DFT results

Q: What does r²SCAN give for Cs$_{2}$PbO$_{3}$ [Cmcm]?
A: The formation enthalpy is -1.35 eV atom⁻¹.

Task: estimate the HSE06+D3 result for AlSiTe$_{3}$ [P$\bar{3}$1m].
Answer: formation enthalpy -0.33 eV atom⁻¹

Q: What does Boltzmann equation in r²SCAN+U give for LaCrTeO6 [P-31c] (remark: without scattering by spins)?
A: The ratio of maximum to minimum directional lattice thermal conductivity at 300 K from the Boltzmann transport equation with r2SCAN+U is 1.37, the smallest principal value of the lattice thermal conductivity tensor at 300 K from the Boltzmann transport equation with r²SCAN+U is 6.26 W/m-K and the isotropically averaged lattice contribution to the thermal conductivity at 300 K (DFT+U, r2SCAN functional) is 7.82 W/m-K.

Q: What does HSE06+D3 give for Rb2AgPS4 [P-1]?
A: The net magnetic moment μ is 0.00 Bohr magnetons per atom.

Task: estimate the r²SCAN result for Co2V2O7 [P21/c].
Answer: K$_{0}$ 114 GPa

Task: estimate the r²SCAN result for AgCdGaTe$_{3}$ [Cm].
Answer: K$_{0}$ 43 GPa

Q: What does HSE06 give for MgGe$_{2}$O$_{5}$ [Pbam]?
A: The net magnetic moment μ is 0.00 Bohr magnetons per atom.

Q: What does r²SCAN give for pyrochlore Mn$_{2}$Sc$_{2}$O$_{7}$?
A: The theoretical bandgap is 2.08 eV.

Q: What does r²SCAN+U give for NiTaO$_{3}$ [P$\bar{1}$]?
A: The density is 8.73 g/cc and the energy above the convex hull of competing phases is 306 meV/atom.

Q: What does r²SCAN+rVV10 give for the (1 0 2) Ti$_{2}$MoZn surface [P4/mmm]?
A: The surface energy γ is 2.41 J m-2.

Task: estimate the HSE06 result for CrPSe$_{3}$ [C2/m].
Answer: theoretical smallest valence-to-conduction band separation at the same k-point 0.51 eV

Q: What does r²SCAN give for ScZrRu$_{2}$ [Fm$\bar{3}$m]?
A: The density is 8.37 g/cc, the energy above the convex hull of competing phases is -9 meV/atom and the electronic DOS g(E$_{F}$) is 0.40 per eV per atom.

Task: estimate the r²SCAN+rVV10, with independent particles result for Ti3Zn2O [P4132].
Answer: film k at 193 nm 1.80 and film RI at 193 nm 1.19

Q: What does r²SCAN give for Zr$_{3}$ON [R$\bar{3}$]?
A: The K$_{0}$ is 195 GPa.

Task: estimate the r²SCAN result for kesterite Ag$_{2}$ZnSiS$_{4}$.
Answer: κ$_{L}$ along a at 300 K (BTE, r2SCAN) 0.82 W/m-K, r2SCAN lattice thermal conductivity κ$_{L}$ in the b direction at 300 K from the phonon Boltzmann equation 0.82 W/m-K, lattice thermal conductivity along the c axis at 300 K (BTE, r2SCAN) 0.67 W/m-K, phonon MFP at 50% of cumulative κ$_{L}$ at 300 K from the Boltzmann transport equation with r2SCAN 10.8 nm, isotropic average of the lattice thermal conductivity tensor at 300 K without isotopic disorder (phonon Boltzmann equation, r2SCAN meta-GGA) 0.78 W/m-K and proportion of heat-carrying phonon scattering due to four-phonon interactions in an r2SCAN BTE calculation at 300 K 32.8 %

Task: estimate the r²SCAN-L result for Ti4Rh3 [I4/mmm].
Answer: net magnetic moment μ 0.00 Bohr magnetons per atom

Task: estimate the r²SCAN result for the (1 0 0) Ca$_{2}$V$_{2}$O$_{7}$ surface [P$\bar{1}$].
Answer: surface energy γ 0.53 J m-2

Task: estimate the r²SCAN result for Fe$_{5}$Cu$_{4}$ [I4/mmm].
Answer: net magnetic moment μ 1.56 Bohr magnetons per atom

Q: What does strained cells' levels (r²SCAN, without spin-orbit coupling) give for cubic double perovskite Ba$_{2}$ZnWO$_{6}$?
A: The electron deformation potential is 0.7 eV.

Q: What does r²SCAN+rVV10 give for In$_{2}$KrSe$_{2}$ [R$\bar{3}$m] (NM calculation)?
A: The mean atomic volume is 32.8 Å3/atom.

Q: What does r²SCAN give for AlB2 [P6/mmm]?
A: The energy width ΔE of the transparent range above the lowest plasmon resonance is 0.70 eV, the spectral bandwidth of optical hyperbolicity is 0.17 eV, the chroma √(a*² + b*²) is 14, the CIE L* is 81, the a* is 5 and the CIE 1976 colour parameter b* is 13.1.

Task: estimate the r²SCAN+rVV10 result for the (10$\bar{1}$1) CaZn$_{2}$F$_{6}$ surface [P$\bar{3}$1m].
Answer: surface energy γ 0.67 J m-2

Q: What does r²SCAN give for Co$_{6}$InGa$_{5}$ [P$\bar{3}$m1]?
A: The mean atomic volume is 12.2 Å3/atom.

Task: estimate the G0W0 with spin-orbit coupling result for Ca$_{4}$Bi$_{2}$O$_{9}$ [P$\bar{3}$c1].
Answer: theoretical bandgap 3.62 eV

Task: estimate the r²SCAN+U with independent particles and r²SCAN+U's gap, at long wavelengths result for KCu5V3O13 [P-1].
Answer: static birefringence Δn (IPA) 0.153 and independent-particle refractive index in the long-wavelength limit 2.29

Task: estimate the the Bethe-Salpeter equation (on r²SCAN's bands, from G0W0's gap) result for Sr$_{2}$SnO$_{4}$ [Cmce].
Answer: theoretical lowest dipole-allowed excitonic transition energy (using the G_0W_0 gap) 5.18 eV

Task: estimate the r²SCAN result for DyPt8P2 [C2/m].
Answer: K$_{0}$ 197 GPa

Q: What does r²SCAN give for SrCaAg [P2$_{1}$/c]?
A: The K$_{0}$ is 23 GPa.

Task: estimate the HSE06+D3 result for SmPdH$_{3}$ [Cmcm].
Answer: mean atomic volume 10.3 Å3/atom

Task: estimate the HSE06 with spin-orbit coupling where it matters, at 300 K result for GaOF [P41212].
Answer: valence-band DOS effective mass m$_{d}$* from HSE06 3.89 m₀

Q: What does r²SCAN give for NaBa4Cd3 [Pmmm]?
A: The mean atomic volume is 40.3 Å3/atom.

Q: What does r²SCAN give for U$_{2}$Rh$_{12}$Si$_{7}$ [P$\bar{3}$]?
A: The formation enthalpy is -0.92 eV atom⁻¹.